Calculated properties

Compound	Symmetry	Case	Functional	Remark	Result	expt.
BaSrNb<sub>2</sub>O<sub>6</sub>	Fm-3m	-	MACE-MPA-0 (machine-learned potential)	-	V/N 13.9 A^3/atom	-
ScLi2Sb	P4/mmm	-	DFT-r2SCAN	-	V/N 20.1 A^3/atom	-
Y<sub>2</sub>Pt<sub>2</sub>Te	P-6m2	on the lattice of Y2Ni2Te	DFT-PBEsol	-	N(E) within ~0.2 eV of E<sub>F</sub> 0.367 states/eV per atom; ab-plane unscreened plasma frequency 1.754 eV; intraband plasma frequency ω<sub>p</sub> (E ∥ c) 1.349 eV; orientationally averaged ρλ figure of merit 79.36 10⁻¹⁶ Ω m²; basal-plane resistivity scaling figure of merit (ρ<sub>0λ</sub>) 71.89 10⁻¹⁶ Ω m²; c-axis resistivity–mean free path product 100.2 10⁻¹⁶ Ω m²	-
VTaP<sub>2</sub>	P-3m1	on the lattice of VWP2	DFT-r2SCAN	-	mean distance to the closest neighbouring atom 2.389 Å; average of the 6 shortest interatomic distances from the Ta site 2.488 Å	-
Ta<sub>5</sub>NbIr<sub>2</sub>Ni<sub>4</sub>	I4/mmm	-	DFT-PBEsol	-	N(E) within ~0.4 eV of E<sub>F</sub> 0.901 states/eV per atom; VRH shear modulus G 76.75 GPa; Young's modulus (Voigt–Reuss–Hill average) 208.3 GPa; highest Γ-point phonon frequency of the simulation cell 229.3 1/cm; excess enthalpy over a mechanical mixture of P4/mmm Nb<sub>3</sub>IrNi<sub>2</sub> and P4/mmm Ta<sub>3</sub>IrNi<sub>2</sub> -2.182 meV/atom; polycrystalline Poisson's ratio ν (Hill average) 0.357	-
Cd<sub>3</sub>Hg<sub>2</sub>S<sub>4</sub>Te	Imm2	+3% biaxial strain in the (100) plane, other dimensions held	DFT-r2SCAN	without LO-TO splitting	maximum zone-center phonon frequency (no LO-TO splitting) 251 1/cm	-
Zr2S	P63/mmc	+0.75% uniaxial strain along [0001]	DFT-PBEsol	-	calculated bandgap 0.00 eV	-
CsRb<sub>2</sub>KS<sub>2</sub>	P-4m2	+2.4% uniaxial strain along [100]	DFT-PBEsol	-	lowest optical-branch frequency at the BZ center (negative for an imaginary mode) 45.31 1/cm; direction-averaged optical dielectric constant 3.346; polarization-averaged long-wavelength refractive index 1.829	-
Pb<sub>4</sub>CdSTe<sub>4</sub>	R-3m	at 6 GPa	CHGNet 0.3.0 (machine-learned potential)	-	lowest optical-branch frequency at the BZ center (negative for an imaginary mode) 23.59 1/cm	-
RbSbO2	C2/c	-	MS0	-	calculated bandgap 2.54 eV	-
La<sub>2</sub>AsTe	P4/mmm	-	DFT-r2SCAN	-	lowest optical-branch frequency at the BZ center (negative for an imaginary mode) 63.77 1/cm	-
SrCdS<sub>2</sub>O<sub>8</sub>	P-3m1	-	MACE-MPA-0 (machine-learned potential)	without LO-TO splitting	maximum zone-center phonon frequency (no LO-TO splitting) 1122 1/cm	-
ZrSiO4	I41/amd	+1% biaxial strain in the (110) plane	PET-OMat-S+D3(BJ) (machine-learned potential)	-	average lattice thermal conductivity at 300 K 17.88 W/m-K; lattice contribution to the thermal conductivity normal to the c axis at 300 K 16.61 W/m-K; lattice thermal conductivity κ<sub>L</sub> along c at 300 K 20.42 W/m-K; directionally averaged lattice thermal conductivity at 300 K without isotope scattering 18.21 W/m-K	unstrained ZrSiO4 (zircon, I41/amd): thermal conductivity = 5.02 W/(m K) (ceramic, 298 K), thermal conductivity = 0.0401 W/(cm K) (single crystal, in the basal plane, 318.7 K, natural crystal with some impurity), thermal conductivity = 4.05 W/(m K) (single crystal, along c, 311 K, natural mineral, high vacuum apparatus)
K<sub>2</sub>SnNbO<sub>6</sub>	Fm-3m	-	SCAN	-	formation energy per atom -2.16 eV/atom	-
SnSb<sub>2</sub>S<sub>2</sub>Te<sub>2</sub>	R3m	-	PBE0-1/3	-	calculated E<sub>g</sub> (direct) 0.451 eV	-
CdHg<sub>4</sub>S<sub>4</sub>Se	R3m	-	PET-MAD-S 1.6 (machine-learned potential)	-	bulk elastic modulus 53 GPa	-
WN<sub>2</sub>	Fd-3m	+3.6% biaxial strain in the (001) plane	MS1	-	calculated bandgap 0.57 eV	-
CdZr2Au3	P4/mmm	-	PET-OMAD-S (machine-learned potential)	-	formation energy per atom -0.47 eV/atom	-
Zr<sub>2</sub>MoN	Immm	-	HISS	-	calculated bandgap 0.00 eV	-
RuRh<sub>3</sub>	Pmmm	-	DFT (LDA)	-	bulk elastic modulus 325 GPa	-
hcp Ru	-	+3% uniaxial strain along [0001], other dimensions held	MACE-MPA-0 (machine-learned potential)	without LO-TO splitting	maximum zone-center phonon frequency (no LO-TO splitting) 162 1/cm	-
MoN<sub>2</sub>	P6<sub>3</sub>/mmc	-	DFT-r2SCAN	-	V/N 9.5 A^3/atom	-
KIF<sub>2</sub>	P6<sub>3</sub>/mmc	-	DFT-PBEsol	-	electron effective mass m* 0.83 mₑ	-
SrPd<sub>2</sub>GeP	I4mm	-	DFT-HSE06	-	N(E) within ~0.2 eV of E<sub>F</sub> 0.329 states/eV per atom	-